Calculated properties

## MgO (magnesium monoxide), Li atom occupying a Mg lattice site paired with a N atom occupying an O lattice site (Li_Mg–N_O), net charge +3, electron spin 1/2, roughly Cs local symmetry
DD-PBE0 on HSE06 geometries results
total spin population on the Li atoms: 0.03 electrons
total spin population on the Mg atoms: 0.02 electrons
total spin population on the N atoms: 0.60 electrons
total spin population on the O atoms: 0.34 electrons